First-principles data

CuAu-I ordered In0.5Ga0.5As (P-4m2), Ga antisite on the As site, M_tot = 0 μ_B at q = 0, M_tot = 1 μ_B at q = -1 by HISS + one-dimensional multiphonon theory with HSE06 coupling (remark: from an extrapolated curve; other routes probably dominate; such values missed their lab check badly, and real capture can be far faster) -> direct multiphonon hole capture cross-section at 300 K, charge state -1 4.4e-18 cm²
ZnO (P63mc) with Hf on 1.39% of the Zn sites (5.9×10²⁰ cm⁻³), periodic array of neutral dopants, at the undoped r2SCAN lattice, no spin-orbit coupling by LAK on r2SCAN geometries (remark: not checked against measurements) -> E_F − E_CBM of the pure host at equal electron concentration with a homogeneous compensating background charge 1.185 eV
gas-phase reaction SiI3N(C(CH3)(NCH3))(CH3) → CH3NC(CH3)NCH2 + SiHI3 by ωB97M-V//PBE0-D3(BJ) (remark: not checked against measurements) -> ΔH_r(T = 298 K) 216.0 kJ/mol
elementary step Si3H8* + F* → SiH3SiH2SiH2* + HF* on C49-phase TiSi2(021) with Si termination (axis order a < c < b) by harmonic transition-state theory on r2SCAN+rVV10//rev-vdW-DF2 (remark: the same calculation in rev-vdW-DF2 missed its lab check on barriers; the surface itself rearranges; a lower path, on which other bonds change too, may exist; a much lower path may exist) -> log10 of the site-normalized backward rate constant in s⁻¹ at unit coverages, 300 °C -1.1
copper (Fm-3m), cleavage along a (111) plane doped with Y at Cu sites, Y areal density 4.52 nm⁻², i.e. 1 per 4 in-plane primitive cells, uncharged cell, interlayer spacing 2.06 Å at the cut by r²SCAN -> rigid-body separation energy E_sep at a crack opening of 0.25 Å 0.119 J/m2, rigid-body separation energy E_sep at a crack opening of 0.45 Å 0.306 J/m2, rigid-body separation energy E_sep at a crack opening of 0.58 Å 0.442 J/m2, rigid-body separation energy E_sep at a crack opening of 0.65 Å 0.515 J/m2, rigid-body separation energy E_sep at a crack opening of 0.9 Å 0.768 J/m2, rigid-body separation energy E_sep at a crack opening of 1.4 Å 1.193 J/m2
amorphous Al2O3 with 7.2 OH per nm², inhibitor layer of (3-aminopropyl)triethoxysilane (bound by APTES + OH* → SiC9H22NO3* + H2O), 1.11 nm² cell by r2SCAN+rVV10 (remark: this method missed its lab check on layers' densities and losses; another form of the layer is likelier; one patch of a glass that a learned potential made; some protons have moved; the full layer is unfavourable at 200 °C and 100 Pa; the slab has a lower form) -> ΔE per molecule added, θ = 1.8 → 2.7 nm⁻² -0.16 eV, ΔE per molecule added, θ = 2.7 → 3.6 nm⁻² 1.32 eV
H-transfer step from adsorbed CH2NH2 to the Ir(111) surface, CH2NH2* → CHNH2* + H* by r2SCAN+rVV10//rev-vdW-DF2 (remark: not checked against measurements) -> reaction energy for separately adsorbed reactants and products -0.21 eV
diamond cubic Si (Fd-3m), Pt on Si's site next to Zn on Si's site, net spin 0 μB at charge 0 and 1 μB at charge -1 by DD-r2SCAN (remark: such values missed their lab check) -> reorganization energy in charge state 0, from the optimized geometry of charge state -1 0.13 eV, Huang–Rhys factor on the q = 0 potential energy surface, starting from the q = -1 structure 12, ħΩ (charge 0, 0/-1 configuration coordinate) 11 meV, reorganization energy in charge state -1, from the optimized geometry of charge state 0 0.13 eV, Huang–Rhys factor on the q = -1 potential energy surface, starting from the q = 0 structure 12, ħΩ (charge -1, 0/-1 configuration coordinate) 10 meV
Cl on O's site in amorphous In-Ga-Zn oxide (In:Ga:Zn = 1:3:6) by HISS (remark: a learned potential made the glass; not checked against measurements; some of its traps are shallow in r2SCAN, and may ionise in a larger cell) -> site-to-site standard deviation of the +1/-1 thermodynamic transition level 0.46 eV
W5Si3 (I4/mcm), r2SCAN structure by r²SCAN -> ρ₀λ product along a (constant mean free path approximation) 15.0 ×10⁻¹⁶ Ω m², ρ₀λ product along c (constant mean free path approximation) 17.5 ×10⁻¹⁶ Ω m², ρλ product (constant mean free path, from the direction-averaged conductivity) 15.7 ×10⁻¹⁶ Ω m²
a shorted capacitor of wurtzite AlN (0001) between MoSi2(110) electrodes, 8 cation planes thick, tetragonal MoSi2 strained to fit the film, abrupt single-domain model by TASK on r2SCAN+rVV10 geometries (remark: not checked against measurements; an electrode reconstructed) -> out-of-plane electric field in the film (negative when opposite to the polarization) -0.5 MV/cm
S substituting for Mo at the coincidence interface of tetragonal MoSi2(110) with bcc Ta(110), solute coverage 1 atom per 1.06 nm², 3:7 coincidence cell, 24.7° rotation, Ta strained 1.4% and -3.1% by r²SCAN (remark: this method missed its lab check; an idealized interface, with no sites tried inside the Ta; the conductor would break within itself first) -> solute-induced change in the work of separation per solute atom in the Rice-Wang model, solute on the MoSi2 side after fracture (negative = embrittling) -3.54 eV, shift in the work of separation per unit interface area due to segregation, for cleavage leaving the solute on MoSi2 -0.53 J/m2
Si42C10O64 model of amorphous silicon oxycarbide containing 9 at.% carbon and no hydrogen, reaction Si-C + HF → Si-F + H-C of one molecule with one Si-C bond, local environment of one typical 1.89 Å bond: 2 O and 2 C around the attacked Si, 4 Si around the leaving C, whose remaining bonds make 84°, 103° and 112° with that bond by rev-vdW-DF2 on r2SCAN+rVV10 geometries (remark: the same calculation in r2SCAN+rVV10 missed its lab check on reaction energies; the glass is a bond-switching model) -> energy of reaction from the separated gas molecule and glass, negative when energetically favored -0.23 eV
bare RuAl(110), C atom (bonded to H and 2 C, and to Ru of the surface; one of 4 alike) of intact adsorbed HfCp(NMe2)3, coverage 1.00 per nm² by r2SCAN on r2SCAN+rVV10 geometries (remark: partly dissociated, with a bond stretched by over 18%; at best metastable, as a reacted form is lower) -> Bader effective charge of carbon in the ground state -0.13 e, final-state Bader charge of C, including the core-hole charge -1.14 e, core-hole-induced increase in the adsorbate's Bader electron count (overestimates CT) 0.88, max–min spread in initial-state C 1s chemical shifts among like atoms 0.15 eV
F interstitial located at the Sigma 11 (113)[1-10] symmetric tilt boundary in fluorite CoSi2, solute coverage of one atom per 0.94 nm² by RPBE (remark: not checked against measurements; the fracture surfaces are metastable) -> Rice-Wang change in cleavage work per impurity atom (negative when embrittling), impurity left in place on cleavage -1.99 eV
AlCl3 on InP(100)-(2×2) whose top layer is P dimers, each capped by one H, coverage 0.72 × 10¹⁴ cm⁻², molecular state by r2SCAN+rVV10 (remark: not checked against measurements; counts from the monomer, though the vapour can be largely dimers) -> ΔE_ads (negative means binding) -1.83 eV
surface step CH2NC(CH3)NC* + O* → CHNC(CH3)NC* + OH* on the (0001) face of cobalt by optB88-vdW//rev-vdW-DF2 (remark: the same calculation in rev-vdW-DF2 missed its lab check) -> ΔE‡ from the separately adsorbed reactants 1.08 eV
bare monoclinic HfO2(001), surface Hf atom (bonded to 5 O, and to S of the adsorbate; 0.8 Å below the adsorbate-free surface's top heavy atom) beside intact adsorbed EtSH, coverage 0.95 per nm² by r2SCAN ΔSCF on r2SCAN+rVV10 geometries (remark: its lab check passed, but had no case like this; the surface is metastable, as it has a lower form; at best metastable, as a reacted form is lower; less sure for a transition metal in a compound) -> hafnium 4f7/2 core-electron binding energy shift (ΔCEBE) from the same level in the substrate -0.07 eV, initial-state component of the Hf 4f7/2 binding energy shift with respect to the substrate line -0.12 eV, Hf 4f7/2 XPS shift due to final-state effects, measured from the substrate's own peak 0.05 eV
the reaction AlH(CH3)2* + TiF4* → AlH(CH3)2F* + TiF3* on Al-terminated γ-TiAl(110) by r2SCAN+rVV10//rev-vdW-DF2 (remark: this method puts whole depositions too far uphill; the energy of spin polarization is rev-vdW-DF2's; the slab's lower magnetic state isn't used) -> reaction energy for separately adsorbed reactants and products 0.78 eV
low quartz (silicon dioxide), Li–C defect pair (Li_i–C_Si), defect charge of -1 by r²SCAN -> net atomic charge from Bader analysis for one O atom 1.6 Å from the center of the defect -1.56 e, net atomic charge from Bader analysis for one O atom 1.7 Å from the center of the defect -1.43 e, net atomic charge from Bader analysis for one O atom 1.8 Å from the center of the defect -1.40 e, net atomic charge from Bader analysis for one O atom 2.1 Å from the center of the defect -1.57 e, net atomic charge from Bader analysis for one Si atom 2.9 Å from the center of the defect 3.20 e, net atomic charge from Bader analysis for one Si atom 3.1 Å from the center of the defect 3.23 e
amorphous In-Ga-Zn oxide (In:Ga:Zn = 2:1:1), Zn atom (bonded to 4 O at 1.89 to 2.04 Å) (the higher in coupling of 2 such), defect-free, quenched sample 7 by HSE06 on r2SCAN geometries (remark: such values missed their lab check; a learned potential made the glass; the sign means little, as η is near 1) -> ⁶⁷Zn quadrupolar coupling constant C_Q -16.1 MHz
S on the Si site at the (011) twin boundary in MnP-type NiSi, solute coverage of one atom per 0.66 nm² by RPBE (remark: not checked against measurements) -> ΔW_sep per solute atom (Rice-Wang), solute at the most stable site of either fracture surface, negative for embrittlement -1.72 eV
O vacancy close to the Ge(001)/GeO2 interface, 2-coordinated site (all Ge) in amorphous GeO2, 1.5 Å away from interface 1 by HSE (remark: one site in one model) -> total spin magnetization in charge state 0 0.00 μ_B, d_min(Ge–Ge) across the vacancy, q = 0 2.51 Å
NH2/NH-terminated a-Si3N4 (4.3 NH2 nm⁻², 4.3 NH nm⁻²), surface Si atom (bonded to 3 N, and to O of the adsorbate; 2.4 Å below the adsorbate-free surface's top heavy atom) beside reacted CO2 (turned into CH2NO2 (with NH2 from the slab, on Si)), surface coverage 0.86 nm⁻² by HSE06 ΔSCF on r2SCAN+rVV10 geometries (remark: its lab check passed, but had no case like this; one small patch, and a learned potential made the glass; the surface is metastable, as it has a lower form; other products may be lower) -> Si 2p3/2 binding energy (referenced to the vacuum level of the adsorbate-free surface, calibrated to one measured line) 105.63 eV, silicon 2p3/2 core-electron binding energy shift (ΔCEBE) from the same level in the substrate 0.36 eV
cation–anion codoped Pca2₁ ZrO2 (La on 6.25% of cation sites, F on 3.12% of anion sites), fully relaxed Zr30La2O62F2 supercell, one special quasi-random structure by r²SCAN (remark: not checked against measurements) -> average ion-clamped dielectric constant ε_∞ 4.93
4H-SiC (P63mc), vacancy of C next to a vacancy of Si, 4H polytype, charge -3, spin 1/2, on the hexagonal site of C and the quasi-cubic site of Si, about Cs symmetry, nucleus: Si with 4 C at 1.88 Å, 3.06 Å from the atom with the most spin, mean of 2 alike by HSE (remark: the isotropic part lacks core polarization) -> ²⁹Si principal hyperfine coupling constant (smallest in magnitude) -22.4 MHz, ²⁹Si principal hyperfine coupling constant (intermediate in magnitude) -23.1 MHz, largest-magnitude principal value of the ²⁹Si hyperfine tensor -29.3 MHz
B20 cobalt monosilicide, As at the Si position by r²SCAN (remark: a doubtful electronic state; not checked against measurements) -> relaxation volume 3.1 Å3, strain derivative of the formation energy under tensile biaxial strain in the (001) plane -58 meV/%, strain coefficient of the formation energy for uniaxial stress along [100], tension positive -21 meV/%
underdense amorphous InGaZnO4 of density 5.24 g/cm³, O atom (bonded to 1 In and 2 Ga; 2.79 Å from the defect) at interstitial H (charge -1; as H on metal; nearest metals Ga at 1.5 Å, Ga at 2.8 Å, Zn at 3.0 Å, Ga at 3.1 Å and Zn at 3.7 Å) by r²SCAN (remark: not checked against measurements; a learned potential made the glass; usually not the lowest form at this charge; without the cell's charged background, about 0.2 eV higher per unit of positive charge; with the core hole its sign may differ) -> ΔE_B(O 1s, initial state) with respect to the pristine-film O average -0.15 eV, initial-state O 1s core-level shift (CLS) from the same atom's binding energy in the pristine structure -0.13 eV
gaseous In(NCO)3, name: tris(isocyanato)indium by ωB97M-V//ωB97X-D3(BJ) -> energy change on structural relaxation of the cation after vertical ionization -0.80 eV, change in anion energy upon geometry optimization from the neutral structure -1.87 eV
amorphous In-Ga-Zn-O (In:Ga:Zn = 1:1:2), O atom (bonded to 1 In, 1 Ga and 2 Zn; 3.85 Å from the defect) at an O vacancy holding two H (charge +2; as one H on metal and a hydroxyl; the missing O was bonded to 1 In and 3 Zn; nearest metals Zn at 2.0 Å, Zn at 2.0 Å, In at 2.1 Å, Zn at 2.4 Å and Zn at 3.6 Å) by r²SCAN (remark: not checked against measurements; a learned potential made the glass; without the cell's charged background, about 0.2 eV higher per unit of positive charge; with the core hole its sign may differ) -> ΔE_B(O 1s, initial state) with respect to the pristine-film O average 0.35 eV, initial-state O 1s core-level shift (CLS) from the same atom's binding energy in the pristine structure 0.17 eV
wz-AlN:Zn,Si with 16.7% Zn and 16.7% Si as percentages of all cation sites, (0001) film, -1% biaxial strain, one Al32Zn8Si8N48 SQS by r2SCAN+rVV10 -> V per cation 20.47 Å3, c/a ratio 1.638, average internal parameter u 0.3766, average in-plane normal stress, (σ_1 + σ_2)/2, tension positive -4.9 GPa
the gas-phase dissociative ionization e⁻ + CuF(dmap) → CuF + dmap⁺ (rearranged) + 2 e⁻, dmap: 1-dimethylamino-2-propoxo by B2GP-PLYP-D3(BJ)//ωB97X-D3(BJ) (remark: not checked against measurements) -> 0 K thermochemical threshold energy 7.72 eV